compound & symmetry & system & theory & remark & result \\
\hline
beta′-TaRu & - & biaxial ε$_∥$ = +2%, (110) plane & DFT-PBEsol & - & mean density of states in a window of roughly ±0.2 eV centred on E$_F$ 0.985 states/eV per atom; ⟨v$_F$⟩ 5.039 10⁵ m/s; E(ε) − E(0) 10.67 meV atom⁻¹; mean biaxial stress (tension positive) 5.561 GPa \\
TiNi15Al4 & P4/mmm & +0.75% biaxial strain in the (110) plane & EAM (force field) & - & E(ε) − E(0) 0.876 meV atom⁻¹; mean biaxial stress (tension positive) 1.513 GPa \\
As1 Ga2 P1 & No. 8 & uniaxial [100] strain of +3% & PBEsol+D3 & - & E(ε) − E(0) 6.944 meV atom⁻¹; applied uniaxial stress (σ > 0 for tension) 3.498 GPa \\
Pb3Si3N8 & Pm & - & MACE-MPA-0+D3(BJ) (machine-learned potential) & - & E$_{form}$ -0.1 eV/atom \\
Ge3 N8 Si3 & No. 6 & biaxial ε$_∥$ = -3%, (001) plane & PBE+D3(BJ) & - & conduction-band effective mass 0.39 m_0 \\
cubic dititanium carbide & - & biaxial ε$_∥$ = +1%, (001) plane & DFT-PBEsol & - & mass density 4.538 g/cm³; ⟨d$_{NN}$⟩ 2.084 Å; minimum first-shell coordination distance d$_{min}$ of Ti 2.084 Å; d$_{max}$ from Ti to its first coordination shell 2.097 Å; (001) out-of-plane strain -1.079 % \\
Ba1 Ca1 O1 Se1 & No. 123 & - & DFT-PBE & - & conduction-band effective mass 0.40 m_0 \\
C1 Mo1 N1 Ti1 & No. 156 & uniaxial [1$\bar{1}$00] strain of -0.5% & DFT-PBE & - & strain averaged over the two transverse directions 0.099 % \\
L21 Ni$_2$MnGe & - & - & PET-OMat-S (machine-learned potential) & - & lowest optical-branch frequency at the BZ center (negative for an imaginary mode) 138.2 cm^-1 \\
Li$_2$TaNbO$_6$ (lithium tantalum niobium oxide) & No. 5 & biaxial ε$_∥$ = -1.5%, (001) plane & DFT (LDA) & - & cell volume per atom 11 Å3/atom \\
antiperovskite Ca3SnO & Pm-3m & +2.25% uniaxial strain along [001] & DFT-PBE & without LO-TO splitting & maximum zone-center phonon frequency (no LO-TO splitting) 286 cm^-1 \\
CaCoBO4 & Ccc2 & - & PBE+U & - & magnetization M 0.0 μB/atom \\
I2 Li4 Pb1 Se2 & No. 123 & - & PBE+D3 & - & conduction-band effective mass 0.25 m_0 \\
VSe2 & - & sheet, on the lattice of NbSe2 & DFT-PBEsol & - & theoretical E$_{gap}$ 0.0 eV \\
MgZnO2 & Cm & +3% biaxial strain in the (001) plane, other dimensions held & DFT-PBEsol & - & harmonic mean of the directional hole effective masses 0.816 m_0; E(ε) − E(0) 17.78 meV atom⁻¹; mean biaxial stress (tension positive) 7.820 GPa \\
Sb1 Te6 Y3 & - & freestanding sheet & DFT-PBEsol & - & theoretical E$_g$ (direct) 1.058 eV \\